First-principles data

Compound, System, Theory, Remark, Result
substitutional F at the O site in low-density amorphous InGaZnO₄ (ρ = 5.53 g/cm³), "O site with d(O–Zn) = 1.98 Å and d(O–In) = 2.15, 2.40, 2.40 Å in the defect-free cell", HSE06 hybrid DFT, a learned potential made the glass; not checked against measurements; one site in one model, reaction energy ΔE for V_O (charge 0) + ½F₂ → filled site (charge +1) with EF at the conduction band minimum (negative if favourable) -4.06 eV; reaction energy ΔE for V_O (charge +2) + ½F₂ → filled site (charge +1) with EF at the conduction band minimum (negative if favourable) -3.96 eV
"nitrogen incorporated in place of oxygen in an amorphous oxide of In, Ga and Zn in the atomic ratio 2:1:2", "O site with bonds of 1.88 Å to Zn, 2.07 Å to Ga, and 2.16 and 2.34 Å to In before substitution", HSE06 (relaxed in HSE06), "a learned potential made the glass; not checked against measurements, and a related check on crystals missed; one site in one model", reaction energy ΔE for V_O (charge 0) + ½N₂ → filled site (charge -1) with EF at the conduction band minimum (negative if favourable) 0.26 eV; reaction energy ΔE for V_O (charge +2) + ½N₂ → filled site (charge -1) with EF at the conduction band minimum (negative if favourable) 0.85 eV
substitutional chlorine impurity (Cl_O) in amorphous Ga₂O₃, "at the position of a host O atom formerly bound to Ga (1.79 Å), Ga (1.86 Å) and Ga (1.98 Å)", HSE06 hybrid DFT, a learned potential made the glass; not checked against measurements; one site in one model, reaction energy ΔE for V_O (charge 0) + ½Cl₂ → filled site (charge +1) with EF at the conduction band minimum (negative if favourable) 0.13 eV; reaction energy ΔE for V_O (charge +2) + ½Cl₂ → filled site (charge +1) with EF at the conduction band minimum (negative if favourable) -2.56 eV
"fluorine incorporated in place of oxygen in an amorphous oxide of In, Ga and Zn in the atomic ratio 3:1:1", "at the position of a host O atom formerly bound to In (2.09 Å), In (2.12 Å) and In (2.15 Å)", HISS, a learned potential made the glass; not checked against measurements; one site in one model, reaction energy ΔE for V_O (charge +2) + ½F₂ → filled site (charge +1) with EF at the conduction band minimum (negative if favourable) -5.00 eV
"nitrogen incorporated in place of oxygen in an amorphous oxide of In, Ga and Zn in the atomic ratio 3:2:1", "O site with d(O–Ga) = 2.00 Å and d(O–In) = 2.15, 2.17, 2.23 Å in the defect-free cell", DD-PBE0, "a learned potential made the glass; not checked against measurements, and a related check on crystals missed; one site in one model", reaction energy ΔE for V_O (charge 0) + ½N₂ → filled site (charge -1) with EF at the conduction band minimum (negative if favourable) 0.23 eV; reaction energy ΔE for V_O (charge +2) + ½N₂ → filled site (charge -1) with EF at the conduction band minimum (negative if favourable) 0.17 eV
Cl dopant at the O site of amorphous In-Ga-O with cation ratio In:Ga = 3:1, avg. over sites, HSE06 hybrid DFT, a learned potential made the glass; not checked against measurements; the sites that gave a value needn't be typical, reaction energy ΔE for V_O (charge 0) + ½Cl₂ → filled site (charge +1) with EF at the conduction band minimum (negative if favourable) -1.64 eV
F dopant at the O site of amorphous In-Zn-O with cation ratio In:Zn = 2:1, "at an O site with original In–O bond lengths of 2.10, 2.18, 2.26 and 2.26 Å", DD-PBE0, a learned potential made the glass; not checked against measurements; one site in one model, reaction energy ΔE for V_O (charge 0) + ½F₂ → filled site (charge +1) with EF at the conduction band minimum (negative if favourable) -4.58 eV; reaction energy ΔE for V_O (charge +2) + ½F₂ → filled site (charge +1) with EF at the conduction band minimum (negative if favourable) -4.38 eV
"fluorine incorporated in place of oxygen in an amorphous oxide of In, Ga and Zn in the atomic ratio 3:1:2", "at an O site with original In–O bond lengths of 2.08, 2.16, 2.20 and 2.28 Å", r2SCAN meta-GGA, a learned potential made the glass; not checked against measurements; one site in one model, reaction energy ΔE for V_O (charge 0) + ½F₂ → filled site (charge +1) with EF at the conduction band minimum (negative if favourable) -4.47 eV; reaction energy ΔE for V_O (charge +2) + ½F₂ → filled site (charge +1) with EF at the conduction band minimum (negative if favourable) -4.64 eV
"nitrogen incorporated in place of oxygen in an amorphous oxide of In, Ga and Zn in the atomic ratio 1:1:2", at an O site with original bond lengths of 1.92 and 1.95 Å (Zn–O) and 2.11 Å (In–O), r2SCAN meta-GGA, "a learned potential made the glass; not checked against measurements, and a related check on crystals missed; one site in one model", reaction energy ΔE for V_O (charge 0) + ½N₂ → filled site (charge -1) with EF at the conduction band minimum (negative if favourable) 0.83 eV; reaction energy ΔE for V_O (charge +2) + ½N₂ → filled site (charge -1) with EF at the conduction band minimum (negative if favourable) 0.90 eV
N dopant at the O site of amorphous In-Zn-O with cation ratio In:Zn = 1:5, "at an O site with original Zn–O bond lengths of 1.94, 1.96, 1.96 and 2.03 Å", HSE06 hybrid DFT, "a learned potential made the glass; not checked against measurements, and a related check on crystals missed; one site in one model", reaction energy ΔE for V_O (charge 0) + ½N₂ → filled site (charge -1) with EF at the conduction band minimum (negative if favourable) 0.55 eV; reaction energy ΔE for V_O (charge +2) + ½N₂ → filled site (charge -1) with EF at the conduction band minimum (negative if favourable) 0.23 eV
N dopant at the O site of amorphous In-Ga-O with cation ratio In:Ga = 1:1, "local environment of the original O: three Ga–O bonds (1.89, 1.92, 2.20 Å), one In–O bond (2.16 Å)", HSE06 hybrid DFT, "a learned potential made the glass; not checked against measurements, and a related check on crystals missed; one site in one model", reaction energy ΔE for V_O (charge 0) + ½N₂ → filled site (charge -1) with EF at the conduction band minimum (negative if favourable) 0.56 eV; reaction energy ΔE for V_O (charge +2) + ½N₂ → filled site (charge -1) with EF at the conduction band minimum (negative if favourable) 0.77 eV
N dopant at the O site of amorphous Ga-Zn-O with cation ratio Ga:Zn = 5:1, "at the position of a host O atom formerly bound to Ga (1.87 Å), Ga (1.93 Å) and Ga (1.95 Å)", DD-PBE0, "a learned potential made the glass; not checked against measurements, and a related check on crystals missed; one site in one model", reaction energy ΔE for V_O (charge 0) + ½N₂ → filled site (charge -1) with EF at the conduction band minimum (negative if favourable) -1.43 eV; reaction energy ΔE for V_O (charge +2) + ½N₂ → filled site (charge -1) with EF at the conduction band minimum (negative if favourable) -3.29 eV
"fluorine incorporated in place of oxygen in an amorphous oxide of In, Ga and Zn in the atomic ratio 5:1:6", on the oxygen site formerly bound to zinc at 2.02 and 2.24 Å and to indium at 2.14 and 2.36 Å, DD-PBE0, a learned potential made the glass; not checked against measurements; one site in one model, reaction energy ΔE for V_O (charge 0) + ½F₂ → filled site (charge +1) with EF at the conduction band minimum (negative if favourable) -4.12 eV; reaction energy ΔE for V_O (charge +2) + ½F₂ → filled site (charge +1) with EF at the conduction band minimum (negative if favourable) -4.58 eV
N dopant at the O site of amorphous Ga-Zn-O with cation ratio Ga:Zn = 1:2, "O site with d(O–Ga) = 1.92 Å and d(O–Zn) = 1.96, 1.99, 2.09 Å in the defect-free cell", HSE06 (relaxed in HSE06), "a learned potential made the glass; not checked against measurements, and a related check on crystals missed; one site in one model", reaction energy ΔE for V_O (charge 0) + ½N₂ → filled site (charge -1) with EF at the conduction band minimum (negative if favourable) 0.08 eV; reaction energy ΔE for V_O (charge +2) + ½N₂ → filled site (charge -1) with EF at the conduction band minimum (negative if favourable) -0.68 eV
N on O's site in amorphous In-Ga-Zn oxide (In:Ga:Zn = 1:3:2), "at an O site originally bonded to Ga at 1.89 Å, Zn at 1.99 Å, Zn at 1.99 Å, Zn at 2.00 Å", r2SCAN meta-GGA, "a learned potential made the glass; not checked against measurements, and a related check on crystals missed; one site in one model", reaction energy ΔE for V_O (charge 0) + ½N₂ → filled site (charge -1) with EF at the conduction band minimum (negative if favourable) 0.05 eV; reaction energy ΔE for V_O (charge +2) + ½N₂ → filled site (charge -1) with EF at the conduction band minimum (negative if favourable) 1.00 eV
"fluorine incorporated in place of oxygen in an amorphous oxide of In, Ga and Zn in the atomic ratio 1:2:1", "O site originally coordinated by Ga (1.85 Å), Zn (1.94 Å) and In (2.27 Å)", HSE06 hybrid DFT, a learned potential made the glass; not checked against measurements; one site in one model, reaction energy ΔE for V_O (charge 0) + ½F₂ → filled site (charge +1) with EF at the conduction band minimum (negative if favourable) -4.34 eV; reaction energy ΔE for V_O (charge +2) + ½F₂ → filled site (charge +1) with EF at the conduction band minimum (negative if favourable) -5.49 eV